Computed values

| crystal | symmetry | system | theory | remark | result |
|---|---|---|---|---|---|
| CdI2-type titanium ditelluride | - | substitutional Sc impurity at the Ti site, 1 in 9 | HSE06+D3(BJ) | - | density of states within about 0.4 eV of the Fermi level 0.213 states/eV per atom |
| V₂W₃CN₄ | P3m1 | neutral antisite vanadium on the W sublattice (site 3 of 3), 40-atom cell, from the pure elements | DFT-HSE06 | doubtful: it includes the strain energy of another functional's geometry | formation energy -2.9 eV |